We ran r²SCAN on a Ga atom (bonded to 4 O; 2.50 Å from the defect) at interstitial H (charge -1; as H on metal; nearest metals Ga at 1.5 Å, Zn at 2.3 Å, Ga at 2.5 Å, Ga at 2.9 Å and Zn at 3.0 Å) in amorphous form of InGaZnO₄ (remark: such values missed their lab check; a learned potential made the glass; the structure isn't a minimum in HSE06; usually not the lowest form at this charge) and found that its ⁷¹Ga NMR quadrupolar coupling parameter C_Q is -23.3 MHz and its electric-field-gradient (EFG) asymmetry η is 0.56.